Calculated properties

Compound, System, Functional, Remark, Result
otherwise hydrogen-terminated Si(001) 2x1 surface, "reaction SiHCl* → Si* + HCl(g) (elimination from an adsorbed fragment; the group's Cl leaves with one of its own H atoms) bridging neighbouring atoms of two dimers in one row (Si and Si), 2.36 nm² surface cell", HSE06-D3(BJ)//r²SCAN+rVV10, not checked against measurements; the reference surface relaxed to a lower form, activation barrier 2.58 eV; reverse barrier from the adsorbed products 0.60 eV
OH-terminated amorphous SiO2 (4.1 OH nm⁻²), "reaction O-[C3H9Si]* + Ru(acac)2(CO)2 → O-Ru(acac)(CO)2* + [C3H9Si]acac (Ru(acac)2(CO)2 = bis(acetylacetonato)dicarbonylruthenium) at a full inhibitor layer of (dimethylamino)trimethylsilane (bound by SiMe3(NMe2) + H* → SiC3H9* + C2H7N; 2.8 per nm²), less one molecule per cell,, 1.45 nm² supercell", optB88-vdW//r²SCAN+rVV10, not checked against measurements; a higher saddle may lie on the way; crowded by its periodic images; one patch of a glass that a learned potential made; the slab has a lower form, E_a from the adsorbed state 3.00 eV